r2SCAN + spin-orbit coupling run on AsBiSe3 (P21/m) finished: valence-band spin-splitting energy = 0.00 meV, coefficient α of the SOC-induced valence-band spin splitting = 0.00 eV Å, spin-splitting energy ΔE (CB) = 0.00 meV, coefficient α of the linear-in-k spin splitting in the conduction band = 0.00 eV Å
r2SCAN+rVV10 run on AgTe5 (Cm) finished: optical dielectric constant (real part, 633 nm) = 16, imaginary part of the dielectric function at 633 nm = 20